HSE06 predicts that Si-doped tetragonal ZrO2 (P42/nmc) with 9.38% of the cation sites substituted (stress-free, Zr29Si3O64 SQS supercell, one configuration) (remark: the same calculation in r2SCAN+rVV10 missed its lab check; the tetragonal cell is distorted, and is tetragonal only on average; the cell is held, and may deform if free) has a mean static permittivity (at fixed strain) of 34.7, a lowest principal static permittivity (at fixed strain) of 19.1, a middle principal static permittivity (at fixed strain) of 37.2 and a highest principal static permittivity (at fixed strain) of 47.8.
ωB97M-V/SMD//B3LYP-D4 gives the cleavage of the Ge–O bond by H2O2 (O–O bond retained) in water for the GeCl(OH)2-OGeH3 cluster model of GeO2 (associative pathway, 3 additional explicit waters, etchant concentration 1 mol/L) (remark: this method missed its lab check; the change with temperature is unreliable) a Gibbs energy barrier at 80 °C (largest rise from the reactants or any minimum reached first) of 59.1 kJ/mol and a log10 of the Eyring rate per bond in s⁻¹ (80 °C, 1 mol/L of etchant) of 4.1.
PBEsol predicts that a substitutional bismuth impurity at the Σ5 (210)[001] symmetric tilt grain boundary in face-centered cubic copper (boundary area 0.14 nm² per bismuth atom, laterally clamped tension normal to the boundary at 0 K, bicrystal with 30 sites, least width 3.6 Å, boundary spacing 12 Å, clean bicrystal length as gauge length, tension counted positive) has a normal stress (at 0% strain) of -15.4 GPa, a normal stress (at 3% strain) of -8.0 GPa, a normal stress (at 6% strain) of -1.9 GPa, a normal stress (at 9% strain) of 2.7 GPa, a normal stress (at 12% strain) of 6.0 GPa and a normal stress (at 15% strain) of 8.5 GPa.
DD-r²SCAN predicts that B_i in m-HfO2 (total magnetic moment 1 μB for q = -2 and 0 μB for q = -3, metastable configuration at q = -3) (remark: one charge is never the lowest (negative U); the host also self-traps holes; such values missed their lab check) has an emission width at 0 K (hole capture at charge -3) of 0.49 eV.
r2SCAN predicts that a Ga atom (bonded to 4 O at 1.81 to 1.89 Å) in amorphous InGaZnO4 (cooled at 270 K/ps) (defect-free, quenched sample 7) (remark: such values missed their lab check; a learned potential made the glass) has a quadrupole coupling C_Q of ⁷¹Ga of 16.6 MHz and a field-gradient asymmetry η of 0.21.
B3LYP-D4/C-PCM predicts that the fourth transition state in the aqueous cleavage of the Si-O bond of SiF3-OSi(OH)3 (a cluster model of SiO2) by water (helped by H2SO4) (3 further explicit waters, etchant at 1 mol/L, its parts already together, associative path; at this point: Si-O breaks) (remark: the vibrations don't confirm a saddle) has a Si-O distance (bond to the leaving group) of 2.758 Å and a magnitude of the imaginary frequency of 30 cm-1.
r²SCAN on PBEsol geometries predicts that site-exchange disorder in TiSi2 [Fddd, No. 70] (long-range order parameter S = 0.51, with 1 fully ordered and 0 fully disordered) (remark: the lattice partly rebuilt itself on relaxing; a cell changed shape, which a film might not allow; not fully relaxed) has a rough share of the projected density of states at the Fermi level (on Ti) of 80 % and a rough share of the projected density of states at the Fermi level (on Si) of 20 %.
ωB97M-V/C-PCM//B3LYP-D4 gives the CH3C(O)OOH + SiH(GeH3)(SiH3)2 reaction yielding CH3COOH + Si(OH)(GeH3)(SiH3)2 in water (1 M in pure H2O, no dissociation, no explicit solvent waters) (remark: checked against only a few measurements) a Gibbs energy of reaction at 25 °C of -392.1 kJ/mol.
ωB97M-V//ωB97X-D3(BJ) predicts that the gas-phase dissociation ReO2Cl3⁻ → ReOCl3 + O⁻ (remark: not checked against measurements) has a dissociation energy at 0 K of 6.75 eV.
rev-vdW-DF2 predicts that the reaction CH3NH2* → CH3NH* + H* on Si-terminated MnP-type RhSi(011) (axes b < a < c) (remark: not checked against measurements) has a reaction energy (each species adsorbed separately) of 0.09 eV.
r²SCAN+rVV10 gives the band of the rock of SiH2 bonded to C and Cl (mixed with the antisymmetric Si-C stretch of C bonded to four Si; skeletal bend at Si bonded to C, Cl and two Si; one mode per cell) at the reacting site after the step SiH2Cl2(g) → SiH2Cl* + Cl* (at the two atoms of one dimer (bare Si and bare C)) on otherwise H-covered Si(001)-2×1 (2.4 nm² cell) (remark: not checked against measurements; this method's intensities are noisy on Si and Ge, and weak ones by twofold or more; the product may have lower forms) an infrared intensity (per cell, field normal to the surface) of 0.1 km/mol.
B3LYP-D4/C-PCM predicts that the aqueous oxidation of the Ge-Ge bond of GeH2(GeH3)-GeH3 (a cluster model of germanium) by H2O2 with HCl (3 additional explicit water molecules, 1 M preassociated etchant, single-step oxidation) (remark: this method missed its lab check; ωB97M-V's barriers for Ge and SiGe are far above those from measured etch rates) has a Gibbs energy rise at 25 °C (between the two points that set ωB97M-V's barrier) of 130.5 kJ/mol.
harmonic transition-state theory on RPBE//rev-vdW-DF2 gives the reaction CCO* → CO* + C* on Rh(111) a log10 of the forward rate constant in s⁻¹ (200 °C) of 6.7, a log10 of the forward rate constant in s⁻¹ (300 °C) of 7.7, a log10 of the forward rate constant in s⁻¹ (400 °C) of 8.5 and a log10 of the backward rate constant in s⁻¹ (300 °C, per site at unit coverages) of 3.1.
ωB97M-V//ωB97X-D3(BJ) predicts that GaCl⁺ formation from gas-phase GaCl2 (e⁻ + GaCl2 → GaCl⁺ + Cl + 2e⁻) (remark: not checked against measurements) has a thermochemical threshold energy at 0 K of 11.89 eV.
ωB97M-V//ωB97X-D3(BJ) predicts that the gas-phase ion-pair formation e⁻ + In(Me-amd) → In⁺ + Me-amd⁻ + e⁻ (Me-amd: N,N'-dimethylacetamidinato) (remark: not checked against measurements) has a thermochemical threshold energy at 0 K of 7.29 eV.
PBEsol on rescaled r²SCAN geometries predicts that a free-standing 3.03 nm thick (110) film of Al3Sc [Pm-3m] (21 atomic layers, both faces Al-terminated, 300 K, current along [001]) (remark: not checked against measurements) has a ballistic conductance per width of 20.0 G₀/nm, a ballistic conductance per cross-sectional area of 0.513 ×10¹⁵ S/m², a ratio to the bulk's ballistic conductance per area of 0.877 and a ratio to the bulk's conductivity (at the same constant relaxation time) of 0.664.